We ran r2SCAN+rVV10 on the reaction MoO2Cl2 → MoOCl2* + O* at a full inhibitor layer of methanethiol (bound by MeSH → CH3S* + ½ H2; 7.8 per nm²) on clean (110) facet of Mo (lateral cell area: 1.54 nm²) and found that its shorter reacting Mo–O bond distance at the saddle point is 2.13 Å and its transition-state Mo-O distance of the reacting pairs, longer of the two is 2.56 Å.
We ran ωB97X-D3(BJ) on gaseous InMe3(OH2)⁻ (doublet, in loosely held pieces, anion of: aquatrimethylindium) and found that its shortest d(In–C) is 2.222 Å and its distance between the indium and oxygen atoms is 3.663 Å.